DFT results

Compound; Symmetry; Case; expt.; Functional; Remark; Result
MgSiO3; C2/m, no. 12; (100) surface, 20.7-Å-thick slab; -; r2SCAN+D3(BJ); -; ionization potential 6.8 eV
moganite (SiO2); C2/c; (001) surface, 13.7 Å film; SiO2 (amorphous): ionisation energy = 9.4 eV; DFT (LDA); -; ionization potential 7.4 eV
ordered W0.5Mo0.5S1.75Te0.25; P3m1, no. 156; -; -; r2SCAN+D3(BJ); -; "calculated max. energy gap near EF 0.328 eV; calculated energy of the lowest unoccupied state relative to the highest occupied state 0.328 eV"
ordered YTa0.5Nb0.5O4; P2, no. 3; point defect Ta_i⁰, 24-atom supercell, referenced to the pure elements; -; DFT (LDA); doubtful: it includes the strain energy of another functional's geometry; formation energy E_f 2.6 eV
CaN2; I4/mmm, no. 139; (100) surface, 10.6-Å-thick slab; -; DFT (PBE); -; DOS near EF (about ±0.2 eV) 0.453 states/eV per atom
InN; -; slab model of the (110) surface, approx. thickness 8 Å, Ti instead of the outermost In; -; DFT (PBE); -; "DOS near EF (about ±0.2 eV) 0.503 states/eV per atom; spin polarisation near the Fermi level 64.91 %; largest atomic spin magnetic moment 0.378 μB"
TaMoS3Se; P3m1; Cl substituting for S (site 1 of 3), 1 in 12; -; rev-vdW-DF2; -; "cell length a 3.273 Å; c-axis lattice parameter 12.48 Å; average nearest-neighbor distance at the 3-coordinate dopant site 2.556 Å; per-atom volume change ΔV/V0 0.006 %"
In3NAsSb; P3m1; neutral In vacancy (next to 1 As and 3 Sb), 24-atom cell, from the pure elements; -; MACE-MPA-0 (machine-learned potential); -; formation energy E_f 0.5 eV
rock-salt NaBr; Fm-3m, no. 225; -; bulk modulus = 19.9 GPa (NaCl structure, 298 K, adiabatic); DFT (PBE); -; bulk modulus 20 GPa
Li2Si; R-3m, no. 166; point defect Si_Li⁰ (11-fold site), supercell of 24 atoms; -; RPBE; -; DOS near EF (about ±0.4 eV) 0.259 states/eV per atom
ordered CdSe0.5Te0.5; P3m1, no. 156; (11-20) surface, 11.0-Å-thick slab; -; HSEsol; -; calculated energy band gap 2.1 eV
ordered AlP0.5As0.5; R3m, no. 160; (11-20) surface, 5.9-Å-thick slab; -; PBE0@PBE; -; calculated minimum vertical band gap 1.604 eV